## monoclinic GeSiCSn (space group Pm, no. 6)
r2SCAN results
D(E) averaged from about 0.4 eV below to about 0.4 eV above EF: 0.136 states/eV per atom

## rhombohedral Ni₄ZnO₈ (space group R-3m, no. 166), substitutional Ir impurity at the Ni site (Ir_Ni) (site 1 of 2), site fraction 1/8
r2SCAN-L results
remark: not the ground state; doubtful: it includes the strain energy of another functional's geometry
substitution energy: 0.98 eV